Computed values

Formula	Space group	Case	Theory	Remark	Result
CoV$_{2}$	#140	-	DFT-PBEsol	without LO-TO splitting	highest optical phonon frequency at Γ 395 1/cm
Bi$_{6}$Ga$_{5}$In	#156	(0001) plane strained biaxially by -3%, remaining dimensions unchanged	DFT-HSE06	-	calculated band gap 0.0 eV